Calculated properties

1. Co7Fe (space group Im-3m): r2SCAN, at 300 K with vibrations V(300 K) from r2SCAN with phonon contributions 11.16 Å^3/atom
2. SbAs3Se6 (space group P-1): HSE06 calculated band-gap energy 1.84 eV
3. YMoN3 (space group C2/c): r2SCAN+rVV10 shear elastic modulus 44 GPa, tensile modulus 110 GPa
4. Mn3CrSe6 (space group R-3), (0001) surface: r2SCAN vacuum work function 5.86 eV